MoO<sub>6</sub>Sb<sub>2</sub> (#41) was studied in r2SCAN meta-GGA (remark: doubtful), where its direction-averaged hole mass m<sub>h</sub> (harmonic mean) equals 3.182 m_0.
Within DFT-LDA, rock-salt CaS (Fm-3m) is found to have a direction-averaged hole mass m<sub>h</sub> (harmonic mean) of 0.473 m_0.
ZnInGaSe3Te (P1) (+2.4% uniaxial strain along [100], other dimensions held) was studied in PBEsol+D3(BJ), where its direction-averaged hole mass m<sub>h</sub> (harmonic mean) equals 0.293 m_0.
Within DFT-LDA, PtS<sub>4</sub>Zr (#10) ((100)-plane biaxial strain: +2%) is found to have a direction-averaged hole mass m<sub>h</sub> (harmonic mean) of 0.685 m_0.
Within rVV10, C17H10N5O8Se4 (P-1) (remark: doubtful) is found to have a direction-averaged hole mass m<sub>h</sub> (harmonic mean) of 2.344 m_0.
Al<sub>3</sub>Ga<sub>5</sub>Se<sub>5</sub>Te<sub>3</sub> (#156) (at p = 1 GPa) was studied in r²SCAN+D3(BJ), where its direction-averaged hole mass m<sub>h</sub> (harmonic mean) equals 0.314 m_0.
FH<sub>5</sub>Rb<sub>2</sub>Sn (#107) (+0.75% uniaxial strain parallel to [100]) was studied in GGA-PBEsol, where its direction-averaged hole mass m<sub>h</sub> (harmonic mean) equals 0.962 m_0, its median energy of optical transitions equals 7.087 eV, its strain energy per atom equals 0.019 meV per atom and its uniaxial stress (+ tensile, − compressive) equals 0.154 GPa.
alpha-B (R-3m) (+1.6% uniaxial strain along [11-20]) was studied in r2SCAN meta-GGA, where its direction-averaged hole mass m<sub>h</sub> (harmonic mean) equals 0.283 m_0, its strain energy per atom equals 2.234 meV per atom and its uniaxial stress (+ tensile, − compressive) equals 6.147 GPa. Experimentally, unstrained B (β-rhombohedral, R-3m) has a hole mass of 1.8 m_e.
B<sub>2</sub>GaLuO<sub>6</sub> (#148) ((0001)-plane biaxial strain: +3%) was studied in GGA-PBEsol, where its direction-averaged hole mass m<sub>h</sub> (harmonic mean) equals 2.073 m_0 and its average of the two in-plane principal stresses (tension taken as positive) equals 10.55 GPa.
Within SG4, BaO<sub>8</sub>Sc<sub>4</sub>Sr (#162) (remark: doubtful) is found to have a direction-averaged hole mass m<sub>h</sub> (harmonic mean) of 2.905 m_0.
Pb<sub>2</sub>SrTe<sub>3</sub> (#164) was studied in MN15-L, where its direction-averaged hole mass m<sub>h</sub> (harmonic mean) equals 0.290 m_0 and its median energy of optical transitions equals 3.231 eV.
Within r2SCAN meta-GGA, Ag<sub>3</sub>AsS<sub>4</sub> (#31) (+2.25% shear deformation between [100] and [010]) is found to have a direction-averaged hole mass m<sub>h</sub> (harmonic mean) of 0.630 m_0, a strain energy per atom of 0.417 meV per atom and a shear stress τ of 0.258 GPa.
Within r²SCAN+D3(BJ), rhombohedral KNbO<sub>3</sub> (#160) ((11-20)-plane biaxial strain: -1.5%) (remark: doubtful) is found to have a direction-averaged hole mass m<sub>h</sub> (harmonic mean) of 1.523 m_0.
AsHf<sub>2</sub>KO<sub>6</sub> (#38) (at p = 6 GPa) was studied in TPSS, where its direction-averaged hole mass m<sub>h</sub> (harmonic mean) equals 1.797 m_0.
Within r²SCAN+rVV10, C<sub>8</sub>H<sub>4</sub>N<sub>2</sub>S<sub>2</sub> (#14) is found to have a direction-averaged hole mass m<sub>h</sub> (harmonic mean) of 2.330 m_0.
Within rev-vdW-DF2+U, Na<sub>2</sub>S<sub>4</sub>SiZn (#82) (at p = 2 GPa) is found to have a direction-averaged hole mass m<sub>h</sub> (harmonic mean) of 0.670 m_0.
Within rVV10, B<sub>4</sub>CCl<sub>6</sub>O (#160) (+3% shear deformation between [0001] and [11-20]) (remark: doubtful: the result may have an error that comes from the set-up or the analysis) is found to have a direction-averaged hole mass m<sub>h</sub> (harmonic mean) of 6.064 m_0.
Al<sub>3</sub>In<sub>2</sub>P<sub>2</sub>Sb<sub>3</sub> (#8) (keeping the Al<sub>3</sub>In<sub>2</sub>As<sub>2</sub>Sb<sub>3</sub> lattice) was studied in r2SCAN meta-GGA, where its direction-averaged hole mass m<sub>h</sub> (harmonic mean) equals 0.169 m_0.
Within r2SCAN meta-GGA, Mg<sub>4</sub>O<sub>8</sub>SnTi (#2) (-1.5% equibiaxial strain in (001), other strain components zero) (remark: doubtful) is found to have a direction-averaged hole mass m<sub>h</sub> (harmonic mean) of 2.053 m_0.
Within LAK, CsPbGeO3F (P-6m2) is found to have a direction-averaged hole mass m<sub>h</sub> (harmonic mean) of 1.190 m_0.
Within GGA-PBEsol, AsB<sub>2</sub>Sb (#8) is found to have a direction-averaged hole mass m<sub>h</sub> (harmonic mean) of 0.297 m_0.
Na3AlF6 (I4/mmm) was studied in GGA-PBEsol (remark: doubtful), where its direction-averaged hole mass m<sub>h</sub> (harmonic mean) equals 5.394 m_0.
Within TASK, 3R-CCl<sub>2</sub>Lu<sub>2</sub> (+2% uniaxial strain parallel to [1-100]) (remark: doubtful) is found to have a direction-averaged hole mass m<sub>h</sub> (harmonic mean) of 1.108 m_0.
Within GGA-PBEsol, Al<sub>5</sub>As<sub>7</sub>Ga<sub>3</sub>P (#6) (-1.6% uniaxial strain parallel to [001]) is found to have a direction-averaged hole mass m<sub>h</sub> (harmonic mean) of 0.195 m_0, a strain energy per atom of 2.330 meV per atom and a uniaxial stress (+ tensile, − compressive) of -2.022 GPa.